Computed values

Calculations on P on C's site next to a vacancy of C in 4H-SiC in P63mc (4H polytype, charge +2, spin 1/2, on the quasi-cubic site of C and the quasi-cubic site of C, about C1 symmetry, nucleus: Si with 3 C at 1.83 to 1.87 Å, with the most spin) with HSE06 hybrid DFT (remark: the isotropic part lacks core polarization) yield a principal ²⁹Si hyperfine value (smallest in size) of -77.7 MHz, a principal ²⁹Si hyperfine value (middle in size) of -79.6 MHz and a principal ²⁹Si hyperfine value (largest in size) of -146 MHz.
Calculations on a Hf interstitial defect (Hf<sub>i</sub>) in diamond cubic Si in Fd-3m, No. 227 (charge 0, spin 1, about C3v symmetry, nucleus: Si with 4 Si at 2.31 to 2.46 Å and 1 Hf at 2.52 Å, 2.52 Å from the atom with the most spin, mean of 3 alike) with HSE06 hybrid DFT (remark: the ground state is unsure; sensitive to the k-mesh; the isotropic part lacks core polarization) yield a principal ²⁹Si hyperfine value (smallest in size) of -9.97 MHz, a principal ²⁹Si hyperfine value (middle in size) of -10.9 MHz and a principal ²⁹Si hyperfine value (largest in size) of -14.0 MHz.